Simulation summary

Task: estimate the MACE-MPA-0 (machine-learned potential) result for orthorhombic TaScO₄ in Cmmm.
Answer: bulk modulus 187 GPa

Q: What does PBEsol give for tetragonal NiCoNbSi₂ in I4̄m2?
A: The net magnetic moment is 0.0 μB/atom.

Task: estimate the MS2 result for hexagonal HfC in P6₃mc (remark: doubtful: it includes the strain energy of another functional's geometry).
Answer: formation energy -0.4 eV/atom
In the lab, HfC (B1, Fm-3m) shows a formation enthalpy of -230.3 kJ/mol (298 K).

Task: estimate the PBEsol result for Mg2SnSiN4 in I-4 (+1% biaxial strain in the (001) plane).
Answer: energy relative to the unstrained cell 1.013 meV/atom and mean in-plane stress, positive in tension 1.367 GPa

Q: What does PBE+U give for orthorhombic Ni₄SrBaO₈ in Pmmn?
A: The largest spin moment on one atom is 1.290 μB.

Q: What does PBEsol give for monoclinic ZrSiN₂O in Cc (remark: doubtful)?
A: The hole mass (harmonic mean over directions) is 1.905 m_e.

Task: estimate the LDA result for trigonal Al₁₀MoW in P312.
Answer: formation energy -0.2 eV/atom

Q: What does PET-MAD-S 1.6 (machine-learned potential) give for Ge in Ia-3?
A: The transverse speed of sound in a polycrystal is 2.700 km/s and the elastic Debye temperature is 321.3 K.
Experiment gives Ge (Fd-3m) a transverse speed of sound of 3.18 km/s (298 K, quasi-isotropic) and a Debye temperature of 374 K.

Task: estimate the LAK result for rhombohedral TiLiO₂ in R3m (remark: doubtful: it includes the strain energy of another functional's geometry).
Answer: formation energy -2.8 eV/atom

Q: What does PBE give for CuTa3O8 in Pmmn (remark: doubtful: it includes the strain energy of another functional's geometry)?
A: The formation energy is -2.5 eV/atom.

Task: estimate the PBEsol result for monoclinic ScMgSe₂I in P2/m.
Answer: density 4.329 g/cm³, mean distance to the nearest neighbour 2.659 Å, lattice constant a 4.407 Å, lattice constant b 3.856 Å, lattice constant c 8.237 Å and β of the conventional cell 104.0 °

Task: estimate the PBEsol result for orthorhombic VGaO₄ in Cmmm.
Answer: volume 10 Å³/atom

Task: estimate the PBE+U result for rhombohedral NbMn₂ScO₆ in R3.
Answer: net magnetic moment 0.0 μB/atom

Task: estimate the PBEsol result for monoclinic ZrSi₂N₄ in Pm.
Answer: calculated smallest direct gap 2.175 eV

Q: What does PBEsol give for cubic In₄HgMgS₈ in F4̄3m?
A: The hole mass (harmonic mean over directions) is 1.145 m_e.

Task: estimate the PBE+U result for Pb5TiV4O15 in Cmm2.
Answer: formation energy -2.2 eV/atom

Q: What does PBEsol give for Zr2Ti2VN5 in R-3m?
A: The lattice constant a is 3.062 Å, the lattice constant c is 37.42 Å, the density is 6.545 g/cm³, the mean distance to the nearest neighbour is 2.148 Å, the shortest distance from V to its first shell of neighbours is 2.097 Å and the longest distance from V to its first shell of neighbours is 2.097 Å.

Q: What does PBE give for trigonal Ga₂Al₂La in P3̄m1?
A: The formation energy is -0.3 eV/atom.

Task: estimate the PBE result for tetragonal WMoO₅ in I4mm.
Answer: formation energy -1.9 eV/atom

Task: estimate the PBEsol result for tetragonal GeSiO₄ in I4̄ (-1% uniaxial strain along [001]).
Answer: volume 15 Å³/atom

Q: What does PET-OMAD-S (machine-learned potential) give for rock-salt TiN (+0.75% uniaxial strain along [110])?
A: The energy relative to the unstrained cell is 0.615 meV/atom and the uniaxial stress, positive in tension is 2.827 GPa.

Task: estimate the r2SCAN+D3(BJ) result for tetragonal CaK₂H₂Cl₂ in P4/mmm.
Answer: mean electron effective mass 0.83 m_e

Q: What does LDA+U give for rhombohedral FeTiI₆ in R3?
A: The net magnetic moment is 0.5 μB/atom.

Task: estimate the PBE result for GaAlC in F-43m.
Answer: density of states at the Fermi level 0.300 states/eV per atom and mean Fermi velocity 10.17 10⁵ m/s

Q: What does PET-OMat-S+D3(BJ) (machine-learned potential) give for monoclinic Ga₄Sb₃Bi in Cc?
A: The bulk modulus is 47 GPa.

Task: estimate the LDA result for rhombohedral ZrNb₄N₅ in R3̄m.
Answer: volume 11 Å³/atom

Task: estimate the PBE result for orthorhombic CoMnB₂ in Pmn2₁ (+1.6% uniaxial strain along [100]).
Answer: longest distance from Mn to its first shell of neighbours 2.206 Å and mean transverse strain -0.519 %

Q: What does MACE-MPA-0+D3(BJ) (machine-learned potential) give for tetragonal NbAlMg₄O₈ in I4̄?
A: The formation energy is -2.8 eV/atom.

Task: estimate the PET-OMat-S (machine-learned potential) result for rhombohedral AuCuTe₂ in R3̄m.
Answer: formation energy 0.0 eV/atom

Q: What does PBE give for cubic SnC₇ in P4̄3m (remark: without LO-TO splitting)?
A: The highest zone-center phonon frequency is 1149 cm-1.

Q: What does PBE give for PtPd3Ge4 in Pm?
A: The volume is 17 Å³/atom.

Task: estimate the rev-vdW-DF2 result for Cd2SSe in Amm2.
Answer: density of states within about 0.2 eV of the Fermi level 0.058 states/eV per atom